Simulation summary

DD-r2SCAN predicts that Sn on Ga's site next to a vacancy of As in zinc-blende GaAs in F-43m (net spin 0 μB at charge +2 and 1 μB at charge +1) (remark: one charge is never the lowest (negative U); such values missed their lab check) has a vertical emission energy for radiative capture of an electron by the defect in charge state +2 of 0.20 eV, an E_opt (vertical), electron photoionization to the conduction band from charge +1 of 1.03 eV, a vertical emission energy for radiative hole capture at charge state +1 of 0.32 eV and a vertical photoionization energy for hole emission from charge state +2 of 1.15 eV.
rev-vdW-DF2 gives the reaction SiH2Cl2* → SiHCl2* + H* on Si-terminated PtSi(011) (axes b < a < c) precovered with 6.3 Cl per nm² (1.58 nm² cell) (remark: the surface itself rearranges) a Si-H separation at the saddle point for the dissociating bond of 1.77 Å, a magnitude of the TS imaginary frequency with the slab atoms held fixed of 117 1/cm, a net QTAIM charge on the adsorbate in the transition state of 0.16 e and a change in forward activation energy on including zero-point energy of -0.04 eV.
HSE06 ΔSCF on r2SCAN+rVV10 geometries predicts that a C atom (bonded to 2 O, and to O of the surface) of intact adsorbed CO2 on hydroxylated m-HfO₂(001) slab with 7.6 bridge-bonded OH per nm² of surface (coverage 0.95 × 10¹⁴ cm⁻²) (remark: its lab check passed, but had no case like this; a bond of the surface opens) has a C 1s BE (vs. E_vac of the adsorbate-free surface, one-point calibration to experiment) of 294.54 eV.
HSE06 ΔSCF predicts that an O atom (bonded to 1 H at 0.96 Å, 2 Zn at 2.10 to 2.14 Å and 1 In at 2.28 Å; bonded to the added H; 2.5 Å into the amorphous InGaZn4O7 from the interface) at an O vacancy with added 2 H (charge +4; 1.0 Å into the amorphous InGaZn4O7 from the interface) in a stack of amorphous InGaZn₄O₇ with an amorphous HfO₂ overlayer (remark: atoms' shifts narrowly missed their lab check; one small model of the interface; includes a wider rearrangement of the stack; the passivant doesn't stay bonded at the defect) has an O 1s binding energy shift relative to the average inside the defect-free amorphous InGaZn₄O₇ of 2.18 eV.
r2SCAN gives cleavage through a sheet of Fe on Ti sites in the (100) plane of TiN in Fm-3m (2.79 Fe per nm² or 1 per 4 primitive cells of the plane, neutral cell, cut between atomic planes 2.12 Å apart, with Ti and N outermost on both sides) a maximum local magnetic moment at a rigid opening of 0.25 Å of 3.42 μ_B, a maximum local magnetic moment at a rigid opening of 0.38 Å of 3.42 μ_B, a maximum local magnetic moment at a rigid opening of 0.45 Å of 3.42 μ_B, a maximum local magnetic moment at a rigid opening of 0.65 Å of 3.41 μ_B, a maximum local magnetic moment at a rigid opening of 0.9 Å of 3.39 μ_B and a maximum local magnetic moment at a rigid opening of 1.4 Å of 3.38 μ_B.
rev-vdW-DF2//r2SCAN+rVV10 gives the etch step (*Ge)3Ge(OH) + H2O(g) → (*Ge)2Ge(OH)2 + *GeH (H2O breaking the Ge-Ge back bond) on Ge(111), with one H on each top Ge atom (1.25 nm² cell) (remark: not checked against measurements) an E_ads of the reactant (negative if bound) of -0.38 eV and a ΔE_rxn from isolated reactants to product of 0.68 eV.
transition-state theory on RPBE with PBEsol's prefactor gives a single Co adatom at a B step (with a triangular microfacet) of Pd(111) (remark: the same calculation in r2SCAN+rVV10 missed its lab check on barriers; the adatom is metastable, as it's lower once it enters or rearranges the surface; the slab's magnetism may be an artefact; the prefactor is assumed, and may be tenfold off) a rate constant k(25 °C) per path for descent of the step by the exchange mechanism of 5.7e+10 s⁻¹ and a rate constant k(100 °C) per path for descent of the step by the exchange mechanism of 1.3e+11 s⁻¹.
B2GP-PLYP-D3(BJ)//ωB97X-D3(BJ) predicts that the gas-phase dissociative ionization e⁻ + TiCl3(dmae) → TiCl2(dmae) + Cl⁺ + 2 e⁻ (dmae: 2-dimethylaminoethoxo) (remark: not checked against measurements) has a thermodynamic threshold (T = 0 K) of 16.55 eV.
LAK on r2SCAN geometries gives an O atom (bonded to 2 In and 1 Zn at 2.02 to 2.12 Å) in amorphous In-Ga-Zn-O (In:Ga:Zn = 10:1:1) (quenched sample no. 6, free of defects) (remark: such values missed their lab check; a learned potential made the glass) a ¹⁷O quadrupole coupling constant (C_Q) of 2.55 MHz.
r2SCAN predicts that a defect pair of a hafnium-for-aluminum substitution and an oxygen interstitial in alpha-Al₂O₃ in No. 167 (charge +2, C1 symmetry, atom: the defect's O, with 1 O, 1 Al and 1 Hf as neighbours) has an Einstein frequency along the stiffest axis (all other atoms fixed) of 777 1/cm, an Einstein-oscillator wavenumber ν̃_E for one atom vibrating along its second-stiffest axis in an otherwise rigid lattice of 600 1/cm and a lowest principal Einstein frequency of the atom with the rest of the lattice held fixed of 418 1/cm.
r2SCAN gives a defect pair of a vanadium-for-silicon substitution and a carbon interstitial in 4H-SiC (4H polytype, charge +3, Cs symmetry, local vibrational mode: the 3rd highest of 4, mostly of atoms other than the defect's C, in a phonon gap) (remark: its lab check passed, but had no case like this) a harmonic vibrational frequency shift on substituting ¹³C for the defect's ¹²C of -0.8 1/cm and a harmonic frequency shift on substituting ¹³C for ¹²C at a neighbouring site 1.41 Å from the defect C atom of -14.5 1/cm.
r2SCAN predicts that gallium-doped Hf₀.₇₅Zr₀.₂₅O₂ in the polar Pca2_1 phase, Ga on 6.25% of cation sites with compensating V_O on 1.56% of O sites (zero external stress, single Hf₂₃Zr₇Ga₂O₆₃ SQS cell, concerted ferroelectric switching via tetragonal geometry) (remark: the same calculation in r2SCAN+rVV10 missed its lab check; the tetragonal structure is distorted; real films switch at far lower fields) has an intrinsic coercive field for forward switching, from the steepest slope of the energy path of 9.4 MV/cm and a homogeneous-switching coercive field from the path's steepest slope, backward of 6.6 MV/cm.
B2GP-PLYP-D3(BJ)//ωB97X-D3(BJ) gives the gas-phase dissociative electron attachment e⁻ + CrCp(OH) → CrCp + OH⁻ (remark: not checked against measurements) a thermodynamic threshold (T = 0 K) of 2.68 eV.
HSE06 ΔSCF on r2SCAN+rVV10 geometries gives a C atom (in C7H12NOZr; bonded to H, 2 C and Zr; one of 5 alike) of the adsorbed product of the step O-Zr(C5H5)(NMe2)2* + H2O → O-Zr(C5H5)(NMe2)(OH)* + HNMe2 (earlier: ZrCp(NMe2)3 binds at O-H and loses NMe2 as HNMe2) on amorphous Ta₂O₅ with 4.7 OH groups/nm² (coverage 0.79 × 10¹⁴ cm⁻²) (remark: not checked against measurements; one small patch, and a learned potential made the glass; the surface is metastable, as it has a lower form; the product may have lower forms) a C 1s CLS vs. gaseous ZrCp(NMe2)3 (C bonded to H, 2 C and Zr) of -0.06 eV.
ωB97M-V//ωB97X-D3(BJ) gives the gas-phase dissociative electron attachment e⁻ + BCl2(iPr-amd) → BCl2⁻ + iPr-amd (iPr-amd: N,N'-diisopropylacetamidinato) (remark: not checked against measurements) a thermodynamic threshold (T = 0 K) of 4.08 eV.
RPBE//rev-vdW-DF2 gives the hfac (hexafluoroacetylacetonate) H-loss step Ir(hfac)(CO)₂* → Ir(CF₃C(O)CC(CF₃)O)(CO)₂* + H* on Ir(111) precovered with 5.6 CO per nm² (1.61 nm² cell, hfac: hexafluoroacetylacetonate) (remark: the reactant is unbound in this method, so this means little) a reaction barrier measured from the adsorbed reactant of 0.74 eV.
LAK on r2SCAN geometries gives an O atom (bonded to 2 Ga and 1 Zn at 1.85 to 1.90 Å) (the lower in coupling of 2 such) in amorphous gallium-zinc oxide (2:1 Ga:Zn) (quenched sample no. 3, free of defects) (remark: such values missed their lab check; a learned potential made the glass) a ¹⁷O quadrupole coupling constant (C_Q) of 3.26 MHz.
PBEsol on HSE06 geometries predicts that a defect pair of a zirconium-for-aluminum substitution and a nitrogen interstitial in wurtzite AlN in No. 186 (charge +1, spin 1/2, about C1 symmetry, nucleus: N with 4 Al at 1.86 to 1.91 Å, 2.79 Å from the atom with the most spin) has a ¹⁴N Fermi contact hyperfine constant of 6.24 MHz, an axial part b of the ¹⁴N hyperfine interaction (A∥ = a_iso + 2b) of 2.02 MHz, a ¹⁴N nuclear quadrupole coupling constant of -0.36 MHz and a site spin magnetisation (Voronoi-cell integration) of 0.038 electrons.
PBEsol on r2SCAN+rVV10 geometries gives perovskite BaTiO3 with 2 Nd for Ba and 2 Al for Ti in 8 formula units (one quasi-random cell, stress-free, space group Cm, pseudocubic axes a ≤ b ≤ c) (remark: not checked against measurements) an average a-axis dynamical effective charge of neodymium of 4.30 e, a bb component of the Born effective charge tensor averaged over Nd sites of 4.09 e, a mean Born effective charge Z*cc of Nd of 4.09 e, an average a-axis dynamical effective charge of barium of 2.82 e, a bb component of the Born effective charge tensor averaged over Ba sites of 2.86 e and a mean Born effective charge Z*cc of Ba of 2.86 e.
r2SCAN gives a defect pair of an oxygen interstitial and an oxygen interstitial in bixbyite Y₂O₃ (charge -2, C1 symmetry, atom: the defect's O nearest to O, with 1 O and 3 Y as neighbours) a largest eigenvalue of the on-site force-constant matrix (all other atoms held fixed) of 26.4 eV/Å², a second-largest eigenvalue of the single-atom Hessian (all other atoms frozen) of 15.2 eV/Å² and a self-force constant along the softest principal axis with the rest of the lattice frozen of 4.60 eV/Å².
HSE06 on r2SCAN+rVV10 geometries predicts that Sc,W-codoped polar orthorhombic ZrO₂ (Pca2₁) with 6.25% Sc and 3.12% W on the cation sites (zero external stress, single Zr₂₉Sc₂WO₆₄ SQS cell, concerted ferroelectric switching via tetragonal geometry) (remark: not checked against measurements) has a ferroelectric switching barrier of 34.5 meV per formula unit.
HSE06 gives Si on N's site with added H near the interface of Si3N4 on the polar faces of GaN (3.9 Å into the GaN from interface 1, the Ga face, (0001), of GaN against Si3N4) (remark: one site in one model; includes a wider rearrangement of the stack; its depth differs with its charge; not checked against measurements) a reaction energy ΔE of passivation by atom exchange with H₂ molecules, for a Fermi level in the middle of the GaN band gap (ΔE < 0 if exothermic) of 0.79 eV.
HSE06 ΔSCF on r2SCAN geometries predicts that a defect pair of a titanium-for-zirconium substitution and an oxygen vacancy defect in m-ZrO₂ (charge +2, on the O site with 3 Zr at 2.05 to 2.16 Å, atom: O with 1 Ti at 1.91 Å and 3 Zr at 2.17 to 2.33 Å, 1.9 Å from the defect) (remark: such values missed their lab check) has an O 1s core-level shift relative to the same site in the perfect crystal of 0.68 eV and an O 1s binding energy minus its site-averaged value in the defect-free lattice of 0.93 eV.
ωB97M-V/SMD//B3LYP-D4 predicts that the first transition state in the aqueous cleavage of the In-O bond of [In(OH)3-OSi(OH)3]⁻ (a cluster model of a silicate of In) by HF (3 further explicit waters, etchant at 1 mol/L, a path on which the metal first binds the new group; at this point: In-F forms) has a WBI of the In–O bond to the leaving group of 0.41.
r2SCAN predicts that Ti-for-Mo substitution at the commensurate tetragonal MoSi₂(110)/bcc Ta(110) interface (area per solute 1.06 nm², surface cell ratio 3:7, relative rotation 24.7°, residual Ta strain 1.4% / -3.1%) (remark: this method missed its lab check; an idealized interface, with no sites tried inside the Ta; the conductor would break within itself first) has a change in ideal work of separation per segregant atom, Rice-Wang thermodynamic model, segregant on the MoSi₂ fracture surface (negative if embrittling) of -0.51 eV and a solute effect on work of separation, ΔW_sep per unit area, solute on the MoSi₂ cleavage surface of -0.08 J/m2.
r2SCAN+rVV10 gives the reaction Si-Si + HCl → Si-Cl + H-Si of one molecule with one Si-Si bond in non-crystalline SiOₓ of composition x = 1.75 (Si₄₀O₇₀ cell) (one scissile bond of 2.35 Å chosen for a low-energy transition state, 3 O and 1 Si around the attacked Si, 3 O and 1 Si around the leaving Si at 105°, 112° and 116° to the scissile bond) (remark: this method missed its lab check on reaction energies; the glass is a bond-switching model) a G(products) − G(reactants) at 25 °C with each gas at 1 bar of 0.11 eV, a G(products) − G(reactants) at 400 °C with each gas at 1 bar of 0.71 eV and a G(products) − G(reactants) at 900 °C with each gas at 1 bar of 1.49 eV.
transition-state theory on r2SCAN+rVV10 gives the reaction Ge-S + H2S → Ge-SH + H-S of one molecule with one Ge-S bond in non-crystalline GeS₂ (a single typical 2.21 Å bond between the attacked Ge (bound to 4 S) and the leaving S (bound to 2 Ge, bond angle 98°)) (remark: not checked against measurements; a learned potential made the glass; may be several orders of magnitude too high; no tunnelling or back reaction) a log10 of the first-order rate constant in s⁻¹ at 25 °C for a molecule adjacent to the bond of -3.6 and a log10(r/s⁻¹) for the per-bond rate r at 25 °C and an equilibrium gas pressure of 1 bar of -17.9.
optB88-vdW on rev-vdW-DF2 geometries predicts that an ordered monolayer of the thiol C8H18S (R-SH → RS* + ½ H2, R = octyl) on bare CoSi2(111), ending in a Si-Co-Si trilayer (3.28 molecules/nm², 2 per cell) (remark: not checked against measurements; noisy by about 0.05 eV) has a work function of the unfunctionalized surface of 5.31 eV.
r2SCAN predicts that an O atom (neighbours Ga at 1.86 Å (which has 3 O), Ga at 1.87 Å (4 O), Ga at 2.33 Å (5 O); 3.0 Å from the defect) at an O vacancy with one H 3.7 Å away (charge 0; as H on metal; the missing O was bonded to 3 Ga; the metals nearest to the vacant site are Ga at 1.7 Å, In at 2.2 Å, In at 2.3 Å, In at 3.0 Å and Ga at 3.4 Å) in amorphous indium-gallium oxide (1:2 In:Ga) (remark: not checked against measurements; a learned potential made the glass; this form is never the stable one in HSE06) has a ¹⁷O isotropic hyperfine coupling constant of -19.8 MHz, a principal value of A(¹⁷O) with the smallest magnitude of -12.2 MHz, a principal value of A(¹⁷O) with the second-largest magnitude of -12.5 MHz and a largest-magnitude principal value of the ¹⁷O hyperfine tensor of -34.8 MHz.
r2SCAN predicts that an O atom (bonded to 1 In, 1 Ga and 2 Zn; 3.04 Å from the defect) at an O vacancy holding one H (charge -1; as H on metal; the missing O was bonded to 1 Ga and 2 Zn; nearest metals Zn at 1.6 Å, Ga at 1.6 Å, Zn at 2.6 Å, Zn at 2.7 Å and Zn at 3.4 Å) in amorphous In-Ga-Zn oxide (In:Ga:Zn = 2:1:1) (remark: not checked against measurements; a learned potential made the glass; it may ionize in a larger cell; metals trap two of the electrons, and in HSE06 such forms are almost never as stable as charge +1; without the cell's charged background, about 0.2 eV higher per unit of positive charge; with the core hole its sign may differ) has an O 1s binding energy shift in the initial-state approximation, relative to the O mean in the pristine film of 0.23 eV and an initial-state O 1s core-level binding energy shift relative to the same atom in the defect-free structure of -0.12 eV.
PBEsol predicts that polar orthorhombic (Pca21) ZrO2 with S on 6.25% of the anion sites (stress-free, Zr32O60S4 cell, uniform polarization reversal with oxygen crossing the cation planes, through Pbcm) (remark: not checked against measurements) has a ferroelectric switching barrier of 67.8 meV per formula unit, an energy offset of the reversed-polarization state from the starting state, without dopant migration of -0.2 meV per formula unit and a Ps = ΔP/2 along the c axis of 52.1 μC cm⁻².
r2SCAN+rVV10 predicts that a freestanding (101)-oriented tetragonal ZrO₂ (P42/nmc) thin film with a thickness of 6 cation layers (indexed on a 3.6 × 3.6 × 5.2 Å cell, bare, doped with 1 Ta for Zr and 1 N for O per 45 Å² cell, dopants in the middle layers) (remark: not checked against measurements; the k-mesh can miss a band edge) has a higher of the two faces' vacuum levels minus the valence band edge energy of 7.13 eV, a surface ionization potential on the side where the vacuum level lies lower of 7.03 eV, an electron affinity (EA) at the higher-vacuum-level face of 3.04 eV, an EA (lower-vacuum-level face) of 2.94 eV and a theoretical bandgap energy (counting any surface states) of 4.08 eV.